Calculated properties

Compound & System & Theory & Remark & Most stable charge state [e] \\
\hline
an extra Al atom in amorphous HfO2 & Fermi level at mid-gap & r²SCAN+rVV10 on r²SCAN geometries & not checked against measurements; a learned potential made the glass & 3 \\